Computed values

At the SG4 level, monoclinic ordered MgSnP1.5Sb0.5 (C2) shows a formation energy of -0.2 eV per atom.

According to CHGNet 0.3.0 (machine-learned potential), triclinic CaAlGa3O7 (P1) (+2% uniaxial deformation along [010]) has an energy relative to the unstrained cell of 1.062 meV/atom and a uniaxial stress, positive in tension of 1.266 GPa.